DFT results

zinc-blende boron monoarsenide, Hf substitutional on B, net charge +1, off-centre Hf in the optimised geometry by PBEsol (remark: from a small supercell, whose images affect the defect strongly) -> interatomic distance from Hf to each of its 3 nearest As among the neighbours of Hf and of its original site 2.41 Å, Hf–As stretching force constant for the 3 nearest As atoms among the neighbors of Hf and of its initial site 15.7 eV/Å², interatomic distance from Hf to each of its 3 nearest B among the neighbours of Hf and of its original site 2.61 Å, Hf–B stretching force constant for the 3 nearest B atoms among the neighbors of Hf and of its initial site 2.0 eV/Å², 4th shortest Hf···As contact distance among As atoms adjacent to Hf or to its initial position 2.91 Å, Hf–As bond-stretching force constant (4th closest As atom among the neighbours of Hf and of its original site) 1.9 eV/Å²